Q: What does r2SCAN+rVV10 give for LaBiPdS5 in No. 14?
A: The calculated bandgap energy is 0.9 eV.

Task: estimate the DFT (r2SCAN) result for CaBi2SiO6 in No. 132.
Answer: theoretical density 6.20 g/cc, formation energy with respect to competing phases 154 meV atom⁻¹ and atomization energy per atom 4.97 eV per atom

Q: What does DFT (r2SCAN) give for Ag2AlSn3Ge3 in No. 51 (no spin)?
A: The atomic volume is 25 Å³/atom.

Task: estimate the DFT (r2SCAN) result for MnRhB in No. 189.
Answer: formation energy -0.4 eV per atom

Task: estimate the r2SCAN+rVV10 result for Cu3As2 in No. 72.
Answer: atomic volume 15 Å³/atom

Q: What does DFT (r2SCAN) give for BaPd3Si5 in Cm?
A: The atomic volume is 19 Å³/atom.

Q: What does DFT (r2SCAN) give for the (110) surface of RuO(OH) in Pmn21?
A: The vacuum work function is 4.5 eV.

Q: What does DFT (r2SCAN) give for CoPt2 in No. 141?
A: The volume magnetization μ0M is 0.77 T, the Fermi-level spin polarization magnitude is 40 % and the min(E_non-FM) − EFM is 22 meV per magnetic atom.

Q: What does r2SCAN+rVV10 give for Mg2O(CN2) in No. 12?
A: The formation energy is -1.4 eV per atom.

Q: What does DFT (r2SCAN) give for CaRu2Se5 in Pmn21 (no spin)?
A: The theoretical density is 6.53 g/cc and the atomization energy per atom is 4.31 eV per atom.

Q: What does an optimally tuned hybrid with spin-orbit coupling give for CsPbBSe3 in P213?
A: The calculated bandgap energy is 3.1 eV.

Task: estimate the DFT (r2SCAN) result for MnCo2As in No. 129.
Answer: maximum local moment m_max 3.85 μ_B, volume magnetization μ0M 0.51 T, Fermi-level spin polarization magnitude 56 % and min(E_non-FM) − EFM -54 meV per magnetic atom

Task: estimate the DFT (r2SCAN) result for AuGeNbO5 in Pca21.
Answer: formation energy -1.9 eV per atom

Q: What does DFT (PBEsol) give for PrH3 in C2/m?
A: The rigidity modulus is 40 GPa and the tensile modulus is 104 GPa.

Q: What does r2SCAN+rVV10 give for Ni2MoS5 in No. 156 (remark: the magnetic order is undecided)?
A: The maximum local moment m_max is 0.24 μ_B, the volume magnetization μ0M is 0.02 T, the Fermi-level spin polarization magnitude is 6 % and the min(E_non-FM) − EFM is -3 meV per magnetic atom.

Q: What does DFT (r2SCAN) give for BaV4Sb12 in No. 204?
A: The rigidity modulus is 32 GPa and the tensile modulus is 81 GPa.